DFT results

a-In–Ga–Zn–O with cation ratio In:Ga:Zn = 10:1:1, O atom (bonded to 4 In; 2.65 Å from the defect) at an O vacancy holding one H (charge +1; as H on metal; the missing O was bonded to 3 In; nearest metals In at 1.9 Å, In at 2.2 Å, In at 2.8 Å, In at 3.3 Å and In at 3.6 Å) by DFT-r2SCAN (remark: not checked against measurements; a learned potential made the glass; without the cell's charged background, about 0.2 eV higher per unit of positive charge; with the core hole its sign may differ) => initial-state O 1s binding-energy shift (relative to its element's mean in the defect-free film) 0.05 eV, initial-state O 1s binding-energy shift (relative to the same atom without the defect) 0.08 eV
amorphous InGaZnO4 (cooled at 270 K/ps), Ga atom (bonded to 4 O; 2.34 Å from the defect) at interstitial H (charge +1; as a hydroxyl; nearest metals Ga at 2.3 Å, In at 2.5 Å, Ga at 2.5 Å, Zn at 2.6 Å and Ga at 2.7 Å) by HSE06 on r2SCAN geometries (remark: such values missed their lab check; a learned potential made the glass) => quadrupole coupling C_Q of ⁷¹Ga 16.5 MHz